{"compound": "MnPdP (manganese palladium phosphide)", "space_group": "P4/nmm", "system": "neutral vacant P site (Va_{P}), 24-atom host supercell", "method": "HSE06 hybrid DFT", "density of states within about 0.4 eV of the Fermi energy [states/eV per atom]": 0.317, "near-EF spin polarization [%]": -7.73, "net spin magnetization integrated over the cell [μB]": 23.23, "largest on-site spin moment [μB]": 3.481}
{"compound": "HfZrV4", "space_group": "F-43m", "method": "mBEEF", "density of states within about 0.4 eV of the Fermi energy [states/eV per atom]": 1.861}
{"compound": "intermetallic YCoGa", "space_group": "P31m", "system": "Hg substitutional on Ga (Hg_{Ga}), 1 out of 9", "method": "BEEF-vdW", "remark": "doubtful: the cells may differ in a second way, such as a distortion that only some of them made, so their differences needn't come from the stated change", "density of states within about 0.4 eV of the Fermi energy [states/eV per atom]": 0.844}
{"compound": "intermetallic Mo5Ir4Rh", "space_group": "P4/mmm", "system": "W substitutional on Mo (W_{Mo}) (site 2 of 3), 20% W-doped", "method": "HSE03", "density of states within about 0.4 eV of the Fermi energy [states/eV per atom]": 0.419}
{"compound": "Hg2PoTe", "space_group": "P4/mmm", "system": "As substitutional on Po (As_{Po}), 1 out of 8", "method": "DFT (PBEsol)", "density of states within about 0.4 eV of the Fermi energy [states/eV per atom]": 0.547}
{"compound": "YbBi2O4Cl", "space_group": "P4/mmm", "system": "neutral Cl interstitial, 32-atom cell", "method": "r2SCAN meta-GGA", "remark": "doubtful: the average over energy may be far from the value at the Fermi level itself, and can even change the other way", "density of states within about 0.4 eV of the Fermi energy [states/eV per atom]": 0.364}
{"compound": "HfAuAg", "space_group": "P4/nmm", "method": "DFT-LDA", "density of states within about 0.4 eV of the Fermi energy [states/eV per atom]": 0.410}
{"compound": "Zr4CO", "space_group": "Pnc2", "system": "neutral O vacancy, 24-atom cell", "method": "MS-PBEl", "density of states within about 0.4 eV of the Fermi energy [states/eV per atom]": 0.765}